First-principles data

We ran rVV10 on Sn3S5Se [P3m1, No. 156] (on the lattice of V3S5Se) and found that its DOS within ~0.2 eV of EF is 0.386 states/eV per atom.
We ran PET-OMat-S+D3(BJ) (machine-learned potential) on Ba2SrCaTe4 [I4/mmm, No. 139] and found that its formation energy from the elements is -1.70 eV atom⁻¹.
When LaPtAs [I41md, No. 109] (-1.5% biaxial strain in the (110) plane) is calculated with SevenNet-0 (machine-learned potential), the E(ε) − E(0) is 3.780 meV atom⁻¹ and the average of the two in-plane principal stresses (tension taken as positive) is -1.752 GPa.
When Cd3Se2Te [P3m1, No. 156] is calculated with SevenNet-0 (machine-learned potential) (remark: without LO-TO splitting), the highest-frequency Γ mode without LO–TO splitting is 173 1/cm.
We ran HSE06 on In4BSb5 [Imm2, No. 44] (+1% biaxial strain in the (001) plane, other dimensions held) and found that its E(ε) − E(0) is 2.109 meV atom⁻¹ and its average of the two in-plane principal stresses (tension taken as positive) is 1.063 GPa.
We ran PBEsol on NiAs-type ScTe (-1% uniaxial strain along [1-100]) and found that its volume per atom is 24.4 Å^3/atom.
When RbNaTeCl6 [P312, No. 149] is calculated with r²SCAN (remark: without LO-TO splitting), the highest-frequency Γ mode without LO–TO splitting is 278 1/cm.
We ran HSEsol on CaNi3B [P4mm, No. 99] and found that its DOS within ~0.2 eV of EF is 0.397 states/eV per atom.
We ran r²SCAN on BaAuGa2Si [I4mm, No. 107] and found that its DOS within ~0.2 eV of EF is 0.393 states/eV per atom, its ħω_p (directional average) is 4.638 eV, its in-plane Drude plasma frequency is 5.134 eV, its intraband plasma frequency ωp (E ∥ c) is 3.437 eV, its direction-averaged resistivity scaling figure of merit (ρ0λ) is 17.40 10⁻¹⁶ Ω m² and its product of resistivity and electron mean free path in the ab plane is 14.02 10⁻¹⁶ Ω m².
We ran r²SCAN on SiSe2 [I-42d, No. 122] (+3.6% biaxial strain in the (001) plane, other dimensions held) and found that its theoretical lowest direct band-gap energy E_dir is 2.956 eV.
When La7Al [Fm-3m] (on the lattice of La7In) is calculated with r²SCAN, the DOS within ~0.2 eV of EF is 1.343 states/eV per atom.
When Zn2La2CuAgP4 [Cm] is calculated with PBEsol, the G_VRH is 30.39 GPa, the Hill Young's modulus EH is 82.07 GPa, the νH is 0.350, the speed of sound (longitudinal, polycrystalline) is 4.679 km s⁻¹, the transverse elastic wave velocity in the polycrystal is 2.247 km s⁻¹ and the Debye characteristic temperature from elastic data is 279.8 K.
We ran PBEsol on Ru7Cu [Cmm2, No. 35] and found that its DOS within ~0.2 eV of EF is 0.969 states/eV per atom, its G_VRH is 154.4 GPa, its Hill Young's modulus EH is 398.7 GPa, its νH is 0.291, its speed of sound (longitudinal, polycrystalline) is 6.564 km s⁻¹ and its transverse elastic wave velocity in the polycrystal is 3.563 km s⁻¹.
When SbAsO2F2 [P1, No. 1] is calculated with HSE06+D3(BJ), the theoretical energy gap is 4.85 eV.
We ran r²SCAN on Ta3TiW4 [P4/mmm, No. 123] and found that its volume per atom is 16.6 Å^3/atom.
We ran GFN1-xTB (tight binding) on NbS2 [R-3m, No. 166] (-1.5% biaxial strain in the (0001) plane, other dimensions held) and found that its DOS within ~0.2 eV of EF is 1.035 states/eV per atom, its mean magnitude of the group velocity on the Fermi surface is 2.140 10⁵ m/s, its E(ε) − E(0) is 2.085 meV atom⁻¹ and its average of the two in-plane principal stresses (tension taken as positive) is -1.718 GPa.
When BaSrFeTaO6 [F-43m, No. 216] is calculated with PBEsol+U+SOC (remark: not the ground state), the theoretical energy gap is 1.92 eV.
We ran MACE-MPA-0 (machine-learned potential) on Ba2PdO4 [Cmmm, No. 65] and found that its frequency of the lowest Γ-point optical mode (negative values denote imaginary frequencies) is 64.18 1/cm.
When HfZr3Pd2 [P4mm, No. 99] is calculated with HSE06, the DOS within ~0.2 eV of EF is 0.525 states/eV per atom.
When MgLuAlO4 [Imma, No. 74] (+1% uniaxial strain along [010]) is calculated with r²SCAN, the frequency of the lowest Γ-point optical mode (negative values denote imaginary frequencies) is 73.80 1/cm, the one-third of the trace of the high-frequency dielectric tensor is 3.343 and the directionally averaged long-wavelength refractive index is 1.828.
We ran LDA on Ga4Al3P4As3 [R3m, No. 160] (remark: doubtful: it includes the strain energy of another functional's geometry) and found that its formation energy from the elements is -0.43 eV atom⁻¹.
We ran PET-MAD-S 1.6 (machine-learned potential) on SiGe7 [P3m1, No. 156] and found that its average lattice thermal conductivity at 300 K is 37.28 W m-1 K-1, its κL perpendicular to c at 300 K is 40.82 W m-1 K-1, its c-axis lattice thermal conductivity at 300 K is 30.19 W m-1 K-1 and its isotropic average of the lattice thermal conductivity tensor at 300 K in the absence of isotopic disorder is 41.91 W m-1 K-1.
When HfNb2CN2 [Immm] is calculated with PBEsol, the DOS within ~0.2 eV of EF is 0.403 states/eV per atom, the ħω_p (directional average) is 7.543 eV, the direction-averaged resistivity scaling figure of merit (ρ0λ) is 6.827 10⁻¹⁶ Ω m², the νH is 0.289, the speed of sound (longitudinal, polycrystalline) is 6.952 km s⁻¹ and the transverse elastic wave velocity in the polycrystal is 3.786 km s⁻¹.
When Y4Sc [I4/m, No. 87] is calculated with optPBE-vdW, the DOS within ~0.2 eV of EF is 1.651 states/eV per atom.